Calculated properties

Calculations on a 2D sheet of Nb3ReSe8 [Cm, #8] (1 layer) with HSEsol yield a calculated band gap of 0.51 eV.